Calculated properties

Q: What does LDA give for a neutral In vacancy in Mg2CuInSe4 (Cm) (32-atom cell, from the pure elements) (remark: doubtful: it includes the strain energy of another functional's geometry)?
A: The ΔEf is 3.19 eV.

Task: estimate the PBEsol result for a neutral Pd vacancy in PdAg3 (P63/mmc) (24-atom cell, Pd-rich).
Answer: ΔEf 1.08 eV

Task: estimate the HSE06 result for a neutral Hf-on-Al antisite in Al1 Co1 Hf1 (P31m) (27-atom supercell, elemental reference states) (remark: doubtful: it includes the strain energy of another functional's geometry).
Answer: ΔEf 1.35 eV

Q: What does r2SCAN give for a neutral missing Te atom (next to 6 Pb) in Pb2 Sr1 Te3 (P-3m1) (24-atom supercell, elemental reference states)?
A: The ΔEf is 2.60 eV.